PrPdZn (space group P-62m) was studied in r2SCAN, where its density ρ equals 8.15 g cm⁻³, its energy relative to competing phases equals 14 meV atom⁻¹ and its DOS at the Fermi level equals 0.63 per eV per atom.
2H-TaS2 (space group P63/mmc) was studied in r²SCAN+rVV10, where its density ρ equals 6.96 g cm⁻³, its energy relative to competing phases equals -12 meV atom⁻¹ and its DOS at the Fermi level equals 0.56 per eV per atom. When it is measured, the density is 6.86 g/cm³ (hexagonal).
La2InO2 (space group I4/mmm) was studied in PBEsol, where its density ρ equals 6.16 g cm⁻³, its energy relative to competing phases equals 53 meV atom⁻¹ and its DOS at the Fermi level equals 0.28 per eV per atom.
Within r2SCAN, Ni5Pt6Sn (space group Immm) is found to have a density ρ of 15.85 g cm⁻³, an energy relative to competing phases of 27 meV atom⁻¹, an atomization energy per atom of 5.23 eV per atom and a DOS at the Fermi level of 0.92 per eV per atom.
Within r2SCAN, MoPd3Pt3 (space group P63/m) is found to have a density ρ of 15.77 g cm⁻³, an energy relative to competing phases of -9 meV atom⁻¹, an atomization energy per atom of 5.20 eV per atom and a DOS at the Fermi level of 0.65 per eV per atom.
Within r²SCAN+rVV10, Ag4CdGe2S7 (space group Cc) is found to have a density ρ of 4.88 g cm⁻³, an energy relative to competing phases of 6 meV atom⁻¹ and an atomization energy per atom of 3.47 eV per atom.
V5Te4 (space group C2/m) (no spin) was studied in r²SCAN+rVV10, where its density ρ equals 6.94 g cm⁻³, its atomization energy per atom equals 4.26 eV per atom and its DOS at the Fermi level equals 0.939 per eV per atom.
Ta3O2 (space group Aem2) was studied in HSE06, where its density ρ equals 13.46 g cm⁻³ and its energy relative to competing phases equals 68 meV atom⁻¹.